DFT results

Ba2 Pd1 Sb1(211) slab (space group Fm3̄m)
functional: DFT-r2SCAN
work function: 2.56 eV

beryllium-doped GaAs with a dopant concentration of 10^20.55 cm⁻³, annealed at 550 °C after growth at 950 °C, an anion share of 0.75 and a hydrogen partial pressure of 10^−1 bar
functional: VASP (PBEsol with hybrid band edges)
remark: in holes, at the solubility limit
log10 of the doping limit per cm³: 20.27

ZnTe, doped with 10^18.06 cm⁻³ As, grown at 1000 °C with anion share 0.5 and 10^−1 bar of hydrogen, annealed at 500 °C
functional: VASP (PBEsol with hybrid band edges)
log10 of the holes per cm³: 17.91
log10 of the compensating charge per cm³: 14.94
supersaturation: -0.596 eV

3C-BN (thickness 10 µm, doping 1e16 cm⁻³)
functional: Quantum ESPRESSO (PBE)
remark: an upper limit
log10 of the tunnelling current at breakdown: -20 A/cm²

Ge2 In1 La2 Pt2 Sn1 (space group Immm)
functional: DFT-r2SCAN
net moment: 0.00 μB per atom

Cs2 O2 Sn1 (space group P2₁/c)
functional: r2SCAN+rVV10
volume: 27.5 Å³ per atom

Ba3 Nb8 O13 (space group Pmmm)
functional: r2SCAN+rVV10
remark: the magnetic order is undecided
net moment: 0.02 μB per atom

Li1 Np1 O4 (space group Cmmm)
functional: DD-r2SCANH with spin-orbit coupling
excess of the least direct gap over the band gap by DD-r2SCANH: 0.04 eV

CuGaO2 with 22% CuScO2, doped with 10^20.46 cm⁻³ Mg, grown at 560 °C with anion share 0.66 and copper share 1
functional: VASP (PBEsol)
log10 of the compensating charge per cm³: 14.8

tetragonal PTO(110) slab (space group P4mm)
functional: band alignment in G0W0 (on r2SCAN's bands)
ionisation energy by G0W0: 6.59 eV
electron affinity by G0W0: 3.24 eV
experiment: PbTiO3 (P4mm): ionisation energy 6.9 eV (valence band maximum relative to vacuum)

hafnium disilicide (space group Cmmm)
functional: DFT-r2SCAN
energy of formation: -0.46 eV per atom

Ca3Mg4Si4 (space group Immm), (100) surface
functional: PET-MAD (on structures that it relaxed, not DFT)
barrier to splitting gaseous H2 by a learned potential, which relaxed the structures: 0.17 eV

Al1 Cu2 In1 O4 (space group C2/c)
functional: DFT-HSE06
calculated least direct gap: 2.54 eV

Ag2 Na1 S4 Ta1(001) slab (space group I4̄2m)
functional: HSE06, with the vacuum from r2SCAN+rVV10
ionisation energy by HSE06: 6.76 eV
electron affinity by HSE06 at the most stable face: 4.08 eV

K3MgH5 (space group P4/mmm)
functional: DFT-r2SCAN
density: 1.58 g/cm³
energy above competing phases: 0 meV/atom
cohesive energy: 2.11 eV/atom

Zr4P5Se3 (space group P4mm)
functional: the RPA on formation and cohesion (on r2SCAN's orbitals)
remark: from hcp Zr
formation energy by the RPA: -1.20 eV per atom

germanium containing 10^19.7 gallium atoms per cm³ and grown at 600 °C
functional: VASP (PBEsol with hybrid band edges)
remark: in holes, at the solubility limit
log10 of the doping limit per cm³: 20.39

Ba2 Pt1 (space group Pnma)
functional: DFT-r2SCAN
net moment: 0.00 μB per atom

B2 MnZn (space group Pm-3m)
functional: DFT-r2SCAN
calculated band gap: 0.00 eV

Cl8 Ir1 Pt1(001) slab (space group C222)
functional: r2SCAN+rVV10
ionization potential: 7.37 eV

10^16.3 cm⁻³ Tl-doped SnO from growth at 400 °C and anion share 1
functional: VASP (PBEsol with hybrid band edges)
log10 of the holes per cm³: 16.45
supersaturation: -0.393 eV

Ra1 Rh2 (space group P4₃32)
functional: DFT-r2SCAN
energy of formation: -0.10 eV per atom

RhTaF8 (space group P-1)
functional: r2SCAN+rVV10
calculated band gap: 1.75 eV

Ge2 Ni2 Sr1(103) slab (space group I4/mmm), non-spin-polarized
functional: DFT-PBE
surface energy: 0.80 J/m²